Calculated properties

| formula | space group | theory | result |
|---|---|---|---|
| Pt2RhMo | No. 119 | r2SCAN | mean Bader charge on molybdenum atoms 1.19 e; mean Bader charge on rhodium atoms -0.13 e; mean Bader charge on platinum atoms -0.53 e |
| AlAgMg14 | No. 123 | r2SCAN | mean Bader charge on magnesium atoms 0.56 e; mean Bader charge on silver atoms -3.75 e; mean Bader charge on aluminum atoms -4.14 e |
| Bi2Ga2In | No. 127 | r2SCAN+rVV10 | mean Bader charge on indium atoms 0.25 e; mean Bader charge on gallium atoms -0.02 e; mean Bader charge on bismuth atoms -0.10 e |
| H6Si2O | No. 19 | r2SCAN+rVV10 | mean Bader charge on hydrogen atoms -0.69 e; mean Bader charge on silicon atoms 2.93 e; mean Bader charge on oxygen atoms -1.70 e |
| Mg9Si5 | P63/m | r2SCAN | mean Bader charge on magnesium atoms 1.55 e; mean Bader charge on silicon atoms -2.79 e |
| Sr2Au3Zn5 | Ibam | r2SCAN | mean Bader charge on strontium atoms 1.44 e; mean Bader charge on gold atoms -1.08 e; mean Bader charge on zinc atoms 0.07 e |
| CsSF5 | No. 11 | r2SCAN | mean Bader charge on cesium atoms 0.96 e; mean Bader charge on sulfur atoms 2.39 e; mean Bader charge on fluorine atoms -0.67 e |
| Y4C2Te | No. 166 | r2SCAN+rVV10 | mean Bader charge on yttrium atoms 1.52 e; mean Bader charge on carbon atoms -2.37 e; mean Bader charge on tellurium atoms -1.33 e |
| VNa3K3Cl8 | No. 166 | r2SCAN+U+rVV10 | mean Bader charge on potassium atoms 0.85 e; mean Bader charge on sodium atoms 0.88 e; mean Bader charge on vanadium atoms 1.45 e; mean Bader charge on chlorine atoms -0.83 e |
| La2PdPt4Ge3 | P-4m2 | r2SCAN | mean Bader charge on lanthanum atoms 1.70 e; mean Bader charge on palladium atoms -0.31 e; mean Bader charge on platinum atoms -0.99 e; mean Bader charge on germanium atoms 0.29 e |
| TaBa2OS3 | No. 71 | r2SCAN | mean Bader charge on barium atoms 1.47 e; mean Bader charge on tantalum atoms 2.26 e; mean Bader charge on oxygen atoms -1.28 e; mean Bader charge on sulfur atoms -1.31 e |
| Pb2In3PaSe6 | C2/m | r2SCAN+rVV10 | mean Bader charge on lead atoms 0.94 e; mean Bader charge on indium atoms 0.64 e; mean Bader charge on protactinium atoms 2.09 e; mean Bader charge on selenium atoms -0.98 e |